DFT results

Compound & Symmetry & Functional & Result & lab value \\
\hline
AgGeF3 & Pa-3 & r²SCAN & density 4.79 g/cm³; energy above competing phases 56 meV/atom; cohesive energy 3.77 eV/atom & - \\
Ti11Ni9Pt4 & C2/c & r²SCAN & density 9.17 g/cm³; energy above competing phases 7 meV/atom; cohesive energy 5.47 eV/atom; states at Fermi level 0.65 per eV per atom & - \\
Ga6Se & R-3m & r²SCAN & density 4.97 g/cm³; energy above competing phases 61 meV/atom; cohesive energy 2.93 eV/atom & - \\
copper titanate & Cc & r2SCAN+U & density 5.16 g/cm³; energy above competing phases 77 meV/atom & - \\
Sr16V8O31 & P1 & r2SCAN+U & density 5.12 g/cm³ & - \\
NiPd3 & P63/mmc & r²SCAN & density 11.06 g/cm³; energy above competing phases 59 meV/atom; cohesive energy 4.20 eV/atom; states at Fermi level 0.83 per eV per atom & - \\
TaCo4Ge4 & P21 & r²SCAN & density 9.41 g/cm³; energy above competing phases 83 meV/atom; cohesive energy 4.85 eV/atom; states at Fermi level 0.11 per eV per atom & - \\
BaSrCrRuO6 & F-43m & r²SCAN & density 6.48 g/cm³; energy above competing phases 27 meV/atom; cohesive energy 5.45 eV/atom & - \\
Li6LaAs3 & Pnma & r²SCAN & density 3.69 g/cm³; cohesive energy 3.20 eV/atom & - \\
α-CsHF2 & I4/mcm & r²SCAN & density 3.91 g/cm³; energy above competing phases -46 meV/atom; cohesive energy 3.61 eV/atom & density = 3.86 g/cm³ \\
Bi2IrSe5 & P-1 & r2SCAN+rVV10 & density 7.67 g/cm³; energy above competing phases 50 meV/atom; cohesive energy 3.65 eV/atom & - \\
Ru2Pd3Sb5 & P2_1/c & r2SCAN+rVV10 & density 9.79 g/cm³; energy above competing phases 44 meV/atom; cohesive energy 4.39 eV/atom; states at Fermi level 0.46 per eV per atom & - \\